DFT results

Task: estimate the r2SCAN result for γ-TeO2 in P212121 (remark: signs depend on the cell's orientation).
Answer: piezoelectric strain coefficient (d14) -3.3 pC/N, piezoelectric strain coefficient (d25) 12.6 pC/N and piezoelectric strain coefficient (d36) 0.8 pC/N

Q: What does r2SCAN give for the Mo 3d core level of Mo3Se4 in R-3 (reference: molybdenum, in space group 229)?
A: The binding energy from the Fermi level is 227.30 eV, the binding energy shift is -0.60 eV, the initial state part of the shift is -0.44 eV and the screening part of the shift is -0.16 eV.